Simulation summary

We ran transition-state theory on PBE0-D3(BJ) with Lindemann falloff on the gas-phase reaction CH2CHCHCCCH2 → CH2CHCCCCH + H2 (remark: the same calculation in ωB97M-V missed its lab check on main-group rates) and found that its log₁₀ of the unimolecular rate constant k_uni (s⁻¹) at 300 °C in 100 Pa of N2 is -18.5.